Simulation summary

We ran r2SCAN+U on CuO4V (Imma) and found that its crystallographic density Dx is 4.54 g/cm^3 and its decomposition energy ΔEd (compound minus competing phases) is 79 meV/atom.

When AcAlCoLaO6(11-2) (P2_1/m) (non-spin-polarized) is calculated with r²SCAN, the surface energy per unit area is 1.7 J/m2.